Calculated properties

When a Mn substitutional (MnSi) in diamond cubic Si in Fd-3m, no. 227 (charge -1, spin 2, about Cs symmetry, nucleus: Si with 4 Si at 2.32 to 2.36 Å, 3.92 Å from the atom with the most spin, mean of 2 alike) is calculated with HSE06 (remark: may be spin-contaminated; the isotropic part lacks core polarization), the ²⁹Si isotropic hf coupling (A<sub>xx</sub> + A<sub>yy</sub> + A<sub>zz</sub>)/3 is -4.95 MHz and the ²⁹Si anisotropic HFCC A<sub>aniso</sub> (A∥ = A<sub>iso</sub> + 2A_aniso) is -0.57 MHz.

We ran r2SCAN on HSE06 geometries on an O dopant on a C site (OC) in 4H-SiC (4H polytype, charge +1, spin 1/2, on the hexagonal site of C, about Cs symmetry, nucleus: Si with 4 C at 1.87 to 1.89 Å, 2.89 Å from the atom with the most spin, mean of 2 alike) (remark: the isotropic part lacks core polarization) and found that its ²⁹Si isotropic hf coupling (A<sub>xx</sub> + A<sub>yy</sub> + A<sub>zz</sub>)/3 is -40.5 MHz and its ²⁹Si anisotropic HFCC A<sub>aniso</sub> (A∥ = A<sub>iso</sub> + 2A_aniso) is -2.21 MHz.